Calculated properties

HSE06 run on Ta₅Nb₃Mn₄In₄ (I4mm, #107) finished: density of states within about 0.4 eV of the Fermi energy = 0.457 states/eV per atom
RPA@PBEsol run on TaPd₂ (Immm, #71) (remark: doubtful: it includes the strain energy of another functional's geometry) finished: formation energy = -0.51 eV per atom
r2SCAN+D3(BJ) run on Ti₂S₂TeSe (Pmc2₁, #26) finished: formation energy = -1.32 eV per atom
PBEsol run on InSeO₃H (P1̄, #2) finished: reciprocal of the direction-averaged inverse hole effective mass = 1.033 mₑ
rMS-RPBEl run on WC-type niobium nitride, sheared by +2.25% between the [11̄00] and [0001] axes finished: density of states within about 0.2 eV of the Fermi energy = 0.107 states/eV per atom, strain-induced change in total energy = 3.924 meV atom⁻¹, τ_shear = 5.048 GPa
PBEsol run on YTi₃N₄ (P6₃/mmc, #194) (remark: without LO-TO splitting) finished: maximum zone-center phonon frequency (no LO-TO splitting) = 610 cm^-1
PBEsol+DMFT run on CrPd₅Te (P4/mmm, #123) finished: maximum long-time d-shell magnetic moment in the paramagnetic phase = 4.432 Bohr magnetons, largest instantaneous d-shell magnetic moment = 4.505 Bohr magnetons
PET-OMat-S (machine-learned potential) run on Cu₃S₂Se (R3m, #160) finished: bulk modulus K = 78 GPa